Calculated properties

At the r2SCAN+U level, VO2(M1) (P21/c) shows a ρ of 4.64 g/cm3 and an E_compound − E_competing phases of 9 meV atom⁻¹. As measured, it has a density of 4.65 g/cm³ (monoclinic, X-ray density).
At the r2SCAN+rVV10 level, Mo3NbNaSe6S2 (P6_3/mmc, No. 194) shows a ρ of 5.38 g/cm3, an E_compound − E_competing phases of 26 meV atom⁻¹ and a cohesive energy of 4.66 eV atom⁻¹.
At the r2SCAN+rVV10 level, MnMg2N2 (C2/m, No. 12) shows a ρ of 3.71 g/cm3, an E_compound − E_competing phases of 110 meV atom⁻¹ and a cohesive energy of 4.09 eV atom⁻¹.
At the r²SCAN level, Co2MnB (Pnma, No. 62) shows a ρ of 7.82 g/cm3, a cohesive energy of 4.98 eV atom⁻¹ and a total density of states (TDOS) at E_F of 0.411 per eV per atom.